Task: estimate the DFT-r2SCAN result for Hf₂PdCu₃ in P4mm, #99.
Answer: spin contribution to the total magnetic moment with SOC 0.13 μB per formula unit

Task: estimate the r²SCAN shifted to the HSE06 gap result for CsRb₂PaO₄ in C2/m, #12.
Answer: refractive index n at 28° from [100] (λ = 589 nm) 1.77, refractive index n along [010] at λ = 589 nm 1.86 and refractive index at 589 nm at 39° to the c axis 1.90

Task: estimate the DFT-r2SCAN result for Ti₆CoAs₂ in P-62m, #189.
Answer: maximum local spin magnetic moment μ_spin within a sphere 0.38 Bohr magnetons

Q: What does r²SCAN+U give for Li₄Ni₂(HPO₄)₃(PO₄) in P1, #1?
A: The H–O nearest-neighbor distance is 0.97 Å, the P–O nearest-neighbor distance is 1.51 Å, the Li–O nearest-neighbor distance is 1.91 Å and the Ni–O nearest-neighbor distance is 1.95 Å.